Within GGA-PBEsol, diffusion of the O interstitial or interstitialcy along the (10-11) twin boundary in WC-type TaN (remark: not checked against measurements) is found to have a segregation energy from the same defect in bulk TaN (negative if bound) of -3.23 eV.